Computed values

* Co3Mn2Si (P63/mmc, hexagonal): DFT (r2SCAN) magnetic moment per atom 2.1 μB/atom